Computed values

| compound | space group | theory | atomic volume [Å^3/atom] |
|---|---|---|---|
| tetragonal CsKAl$_{2}$Si$_{2}$ | P4mm | r2SCAN meta-GGA | 28.3 |